r2SCAN run on amorphous InGaZnO4 (cooled at 3 K/ps), O atom (bonded to 1 Ga and 2 Zn; to 1 In, 1 Ga and 2 Zn without the defect; 3.56 Å from the defect) at interstitial H (charge -1; as a hydroxyl; nearest metals In at 2.5 Å, In at 2.5 Å, In at 2.7 Å, Zn at 2.8 Å and Zn at 2.8 Å) (remark: such values missed their lab check; a learned potential made the glass; it may ionize in a larger cell; metals trap two of the electrons, and in HSE06 such forms are almost never as stable as charge +1; includes a lasting rearrangement of the glass) finished: nuclear quadrupole coupling constant C_Q of ¹⁷O = -6.02 MHz, η (EFG) = 0.73